DFT results

Calculations on Sr₂CrIrO₆ in I4/m with DFT (r2SCAN) yield a highest magnetic moment on any atom of 2.15 μB, a saturation magnetisation μ_0M_s of 0.10 T, a magnitude of the spin polarisation of the Fermi-level density of states of 100 % and an energy of the lowest non-ferromagnetic order relative to the ferromagnetic state of 36 meV per magnetic atom.
Calculations on Sr₃Pb₂Mn₅O₁₅ in P4/mmm with r2SCAN+U yield a highest magnetic moment on any atom of 2.51 μB, a saturation magnetisation μ_0M_s of 0.00 T and an energy of the lowest non-ferromagnetic order relative to the ferromagnetic state of -35 meV per magnetic atom.
Calculations on Cs₄PdPb₄ in I-4 (start: r²SCAN) with G0W0@r2SCAN yield a smallest direct energy gap from single-shot GW with r²SCAN orbitals and eigenvalues of 0.63 eV and an energy difference between the lowest direct and fundamental quasiparticle gaps (G₀W₀, r²SCAN starting point) of 0.00 eV.
Calculations on Ba₂CdP₂ in Cmc2₁ with r2SCAN+rVV10 yield a volume of 30.2 A^3/atom.
Calculations on LiYTeS in R3m with hybrid DFT (HSE06) yield a calculated minimum direct energy gap of 2.96 eV and a mass per unit volume of 4.38 g/cm³.
Calculations on Na₂CdSnSe₄ in I-42m with r2SCAN+rVV10 yield a mass per unit volume of 4.09 g/cm³ and a cohesive energy Ec of 3.06 eV atom⁻¹.
Calculations on FeOCl·2H₂O in P2₁ with DFT-PBE yield a volume of 16.1 A^3/atom.
Calculations on the (110) facet of YHg in Pm-3m with DFT (r2SCAN) yield a WF of 3.62 eV.
With DFT-PBE, we obtain for CuMn2AlSe4 in P-4m2 a volume of 25.9 A^3/atom.
With r2SCAN+rVV10, we obtain for anti-K2NiF4-type Ca₄Bi₂O a formation enthalpy of -1.76 eV atom⁻¹.
With r2SCAN+U, we obtain for Cd3Ni2F12 in R3 a calculated energy gap of 1.35 eV.
With HSE06+D3, we obtain for CaBi₂Se₂S₂ in R-3m a volume of 25.5 A^3/atom.
With rev-vdW-DF2, we obtain for Ti₂RhH₂ in I4/mmm a mass per unit volume of 6.59 g/cm³, a decomposition energy (negative if stable) of 19 meV/atom and an electronic density of states at the Fermi level N(EF) of 0.87 per eV per atom.
Calculations on CaBe2Ge2-type NdNi₂As₂ with DFT-PBE yield a shear modulus of elasticity of 53 GPa and a Young's modulus of 138 GPa.
With r2SCAN+U+rVV10, we obtain for Na₂CrCl₄ in C2/c a formation enthalpy of -1.72 eV atom⁻¹.
With r2SCAN+U, we obtain for CsCr₃TeO₈ in C2/m a mass per unit volume of 4.01 g/cm³ and a decomposition energy (negative if stable) of 43 meV/atom.